DFT results

Calculations on F on O's site next to Y on Ge's site in α-quartz GeO2 in P3121 (charge +1, spin 1/2, about C1 symmetry, nucleus: Ge with 4 O at 1.73 to 1.80 Å, 1.8 Å from the atom with the most spin) with HSE06 (remark: the isotropic part lacks core polarization) yield a germanium-73 hyperfine tensor eigenvalue closest to zero of 21.1 MHz, a ⁷³Ge A-tensor principal component (second largest in magnitude) of 21.3 MHz and a largest-magnitude principal value of the ⁷³Ge hyperfine tensor of 22.6 MHz.